DFT results

- AgRh₂Y₃ (P4/mmm, tetragonal), (001) plane strained biaxially by +0.75%: DFT (r2SCAN) min. optical phonon freq. at Γ (imag. as negative) 55.19 cm⁻¹
- Fe₅W₃ (P4/mmm, tetragonal): hybrid DFT (HSE06) min. optical phonon freq. at Γ (imag. as negative) 59.62 cm⁻¹
- ordered Mg₀.₅Zn₀.₅S (P3m1, trigonal), +2% strain applied along the [11̄00] axis: DFT (PBEsol) min. optical phonon freq. at Γ (imag. as negative) 73.39 cm⁻¹, orientation-averaged phonon thermal conductivity at 300 K 14.49 W/mK, basal-plane (⊥ c) lattice thermal conductivity at T = 300 K 15.72 W/mK, κL along the c axis at 300 K 12.03 W/mK, mean phonon thermal conductivity κph at 300 K, excluding phonon-isotope scattering 15.05 W/mK
- Pt₆SrB₂ (P6/mmm, hexagonal): SevenNet-0 (machine-learned potential) min. optical phonon freq. at Γ (imag. as negative) 66.58 cm⁻¹